Zr6FeSb2 [P-62m, no. 189], V_Sb^{×}, under antimony-rich conditions | r2SCAN meta-GGA | defect formation energy without geometry optimisation 4.58 eV | ΔM_net 0.4 Bohr magnetons
m-HfO2, (Si_Hf–F_i) defect complex | PBE0 (remark: Si_Hf–F_i(+2) can rearrange into a lower defect; the host may rearrange around Si_Hf–F_i(0); Si_Hf–F_i can rearrange into a lower defect; the host may rearrange around Si_Hf–F_i(+2)) | (+2/0) CTL above the VBM 0.70 eV